optB88-vdW//r2SCAN+rVV10 gives tricarbonyl(2,3-dimethylbutadiene)ruthenium adsorbed on a full inhibitor layer of butylphosphonic acid (bound by BuPO3H2 → PC4H10O3* + ½ H2; 5.7 per nm²), less one molecule per cell, on bare Ru(0001) surface (surface cell area 1.57 nm²) (remark: not checked against measurements; the reference layer relaxed to a lower form) a molecular adsorption energy (negative if bound) of -0.62 eV.
rev-vdW-DF2//r2SCAN+rVV10 gives RuO4 adsorbed on a full inhibitor layer of benzotriazole (bound by benzotriazole + OH* → C6H4N3* + H2O; 2.1 per nm²) on amorphous SiO2 with 4.1 OH/nm² (surface cell area 1.45 nm²) (remark: not checked against measurements; one patch of a glass that a learned potential made; the slab has a lower form) a molecular adsorption energy (negative if bound) of -0.51 eV.